First-principles data

formula & system & method & remark & result \\
\hline
β-ZrF4(100) & reaction ZrCl3* + F* + SiCl4(g) → ZrCl4* + SiFCl3(g) at a top Zr atom (originally bonded to 6 F), 1.54 nm² cell & RPBE//r²SCAN+rVV10 & not checked against measurements; a state may be metastable & reaction energy of the ligand's uptake 0.45 eV \\
α-quartz SiO2 & defect pair of a Ge-for-Si substitution and a P-for-Si substitution (GeSi–PSi), C1-symmetric defect with net charge +1 & DFT (r2SCAN) & - & interatomic distance d_P–O from the defect P, averaged over 4 adjacent O atoms 1.532 angstrom; net integrated spin magnetization 0 μ_B \\
Σ3 (112)[1-10] symmetric tilt grain boundary in rock-salt TiN & - & DFT (r2SCAN) & - & minimum N–N separation 2.40 angstrom; closest N-Ti approach 1.99 angstrom; minimum Ti–Ti separation 2.50 angstrom \\
a-InGaZnO4 at a low density of 5.53 g/cm³ & O atom (bonded to 1 In and 2 Ga; 3.45 Å from the defect) at interstitial H (charge -1; as a hydroxyl; nearest metals Zn at 2.4 Å, Zn at 2.5 Å, Zn at 2.6 Å, In at 3.3 Å and Ga at 3.4 Å) & HSE06 on r²SCAN geometries & such values missed their lab check; a learned potential made the glass; it may ionize in a larger cell; metals trap two of the electrons, and in HSE06 such forms are almost never as stable as charge +1; includes a lasting rearrangement of the glass; the sign means little, as η is near 1 & ¹⁷O quadrupole coupling constant (C_Q) 4.64 MHz \\
amorphous oxide with a metal composition of In:Ga:Zn = 1:4:1 & O atom (bonded to 1 In and 2 Ga; 2.53 Å from the defect) at interstitial H (charge +1; as a hydroxyl; nearest metals Ga at 2.5 Å, Ga at 2.5 Å, Ga at 2.7 Å, Ga at 2.7 Å and Ga at 2.8 Å) & HSE06 on r²SCAN geometries & such values missed their lab check; a learned potential made the glass & ¹⁷O quadrupole coupling constant (C_Q) 5.84 MHz \\
reaction Ru(acac)3(g) + 3/2 BH3(g) → Ru(s) + 3/2 BH2OC(CH3)(CHC(CH3)(O))(g) + 3/2 Hacac(g) & Hacac: acetylacetone (enol), acac: acetylacetonate & optB88-vdW//rev-vdW-DF2 & this method missed its lab check, putting depositions too far uphill & electronic energy of reaction -3.37 eV; Gibbs free energy change at 200 °C for gaseous reactants and products each at 1 bar -3.74 eV; Gibbs free energy change at 300 °C for gaseous reactants and products each at 1 bar -3.84 eV; Gibbs free energy change at 400 °C for gaseous reactants and products each at 1 bar -3.93 eV \\
Mo(110)-(2×1) with 0.5 ML of O in threefold hollow sites & F atom (bonded to 3 Mo of the surface) of reacted SiF4 (split into F3Si (on O) and F (on Mo)), θ = 0.89 nm⁻² & r²SCAN+rVV10 & other products may be lower & closest F–Mo contact distance to the surface 2.12 angstrom; maximum F–Mo bond distance to the substrate 2.40 angstrom; vertical distance above the highest heavy atom of the adsorbate-free surface 0.4 angstrom \\
Rh(PF3)2* decomposition to Rh(PF3)* + PF3* on an Si-terminated MnP-type RhSi(011) slab with axes labelled so that b < a < c & - & optB88-vdW//rev-vdW-DF2 & the same calculation in rev-vdW-DF2 missed its lab check & transition-state energy relative to the adsorbed reactant 1.37 eV \\
an isolated pair of neutral Si and Ni atoms & lowest electronic state found, head-on collision, by centre-of-mass energy & scalar-relativistic MP2 & not checked against measurements & minimum internuclear distance at a collision energy of 30 eV 1.096 angstrom; minimum internuclear distance at a collision energy of 300 eV 0.675 angstrom; minimum internuclear distance at a collision energy of 1000 eV 0.4572 angstrom; minimum internuclear distance at a collision energy of 3000 eV 0.3039 angstrom \\
the reaction Si2H6* → SiH3SiH2* + H* on Si-terminated tetragonal MoSi2(112) precovered with 19.4 Mo per nm² & 1.24 nm² cell & harmonic transition-state theory on rev-vdW-DF2 & this method missed its lab check on clean surfaces' barriers; an adsorbed state may be short-lived; a pose with a barely broken bond is lower; the surface itself rearranges; the layer rearranges into a lower form than its reference; only an estimate, as no saddle converged & log10 of the reverse rate coefficient in s⁻¹ per surface site at 300 °C, for unit coverages of the reacting species 5.6 \\
Sc-doped tetragonal (P42/nmc) Hf0.75Zr0.25O2 with Sc on 6.25% of cation sites and compensating vacancies on 1.56% of O sites & 0 GPa, Hf23Zr7Sc2O63 quasirandom supercell, single configuration & r²SCAN+rVV10 & - & volume/cation 32.92 Å^3 \\
amorphous In2O3 & O atom (bonded to 4 In; to 3 In without the defect; 3.36 Å from the defect) at interstitial H (charge -1; as a hydroxyl; nearest metals In at 2.2 Å, In at 2.4 Å, In at 2.5 Å, In at 3.0 Å and In at 3.4 Å) & DFT (r2SCAN) & not checked against measurements; a learned potential made the glass; it may ionize in a larger cell; metals trap two of the electrons, and in HSE06 such forms are almost never as stable as charge +1; without the cell's charged background, about 0.2 eV higher per unit of positive charge; with the core hole its sign may differ & O 1s binding energy shift in the initial-state approximation, relative to the O mean in the pristine film 0.02 eV; change in the atom's initial-state O 1s binding energy on introducing the defect 0.10 eV \\